Compound & Symmetry & Case & Theory & Remark & Total energy with respect to the Pmma-ordered phase [meV/atom] \\
\hline
orthorhombic SiSn & No. 51 & Pmm2-ordered, unlike-pair fraction 50% & PET-OMat-S (machine-learned potential) & - & -0.608 \\
monoclinic GeSi & No. 8 & - & WC & doubtful: it includes the strain energy of another functional's geometry & 0.384 \\
TaSbO5 & Pmmm & - & HSE03 & doubtful: it includes the strain energy of another functional's geometry & 15.57 \\
PbSnO2 & I-4m2 & - & r2SCAN+D3(BJ) & doubtful: it includes the strain energy of another functional's geometry & -2.182 \\
orthorhombic N$_{2}$NbZr & No. 59 & - & DFT-PBE & doubtful: it includes the strain energy of another functional's geometry & -32.19 \\